YCdSn (P63/mmc) by r2SCAN → bulk modulus 63 GPa
CsCl-type LaIn (Pm-3m) by r2SCAN → bulk modulus 52 GPa
CsNiInF6 (F-43m) by r²SCAN+U → bulk modulus 84 GPa
SrCo₂B₂ (strontium cobalt boride) (#139) by r2SCAN → bulk modulus 110 GPa
C15 HfNi2 (Fd-3m) by r2SCAN → bulk modulus 195 GPa
Al₂WO₆ (aluminum tungsten oxide) (#162) by r2SCAN → bulk modulus 270 GPa
TaW₄C₅ (tantalum tungsten carbide) (#166), NM calculation by r2SCAN → bulk modulus 385 GPa
C20Sb3O2F5 (P-1) by r²SCAN+rVV10 → bulk modulus 82 GPa
PaSbTe (#129), NM calculation by r²SCAN+rVV10 → bulk modulus 81 GPa
alpha-PbO2 (Pbcn) by PBE → bulk modulus 104 GPa; vs lab value: bulk modulus = 141 GPa (II)
Hf₂Al₄C₅ (hafnium aluminum carbide) (#166) by PBE → bulk modulus 187 GPa
CrMo₂O₆ (chromium molybdenum oxide) (#14) by PBE → bulk modulus 222 GPa
VCrP (P4/nmm), no spin by PBE → bulk modulus 217 GPa
Cs3NaPb8O18 (P63/mmc) by r²SCAN+rVV10 → bulk modulus 38 GPa
lithium tetrafluoroborate (#82) by r2SCAN → bulk modulus 5 GPa
sodium aluminate (#194) by r2SCAN → bulk modulus 149 GPa